Calculated properties

## clean (0001) surface of ruthenium, surface Ru atom (bonded to 9 Ru, and to N of the adsorbate; 0.1 Å above the adsorbate-free surface's top heavy atom) beside intact adsorbed Hf(NEtMe)4, surface coverage 0.63 nm⁻²
r²SCAN on r²SCAN+rVV10 geometries results
net Bader charge of the ruthenium atom in the ground state: 0.00 e
Ru Bader charge (core-hole state, incl. hole charge): -0.26 e

## bare RuAl(110), surface Ru atom (bonded to 6 Al and 4 Ru, and to Br of the adsorbate; 0.1 Å above the adsorbate-free surface's top heavy atom; one of 5 alike) beside reacted TiBr4 (split into Br3Ti (on Al and Ru) and Br (on Ru)), coverage 1.00 per nm²
r²SCAN on r²SCAN+rVV10 geometries results
remark: other products may be lower
net Bader charge of the ruthenium atom in the ground state: -1.60 e
Ru Bader charge (core-hole state, incl. hole charge): -1.44 e
difference between the highest and lowest initial-state Ru 3d5/2 shifts of like atoms: 0.14 eV